DFT results

Compound & System & Functional & Remark & ¹¹⁵In nuclear quadrupole coupling constant (C_Q) [MHz] \\
\hline
amorphous InGaZnO4 quenched at 270 K/ps & In atom (bonded to 6 O; to 5 O without the defect; 3.95 Å from the defect) at interstitial H (charge -1; as H on metal; nearest metals Ga at 1.6 Å, Zn at 2.3 Å, Zn at 2.5 Å, In at 3.1 Å and Ga at 3.1 Å) & HSE06 on r²SCAN geometries & such values missed their lab check, which had only other elements; a learned potential made the glass; usually not the lowest form at this charge & -226 \\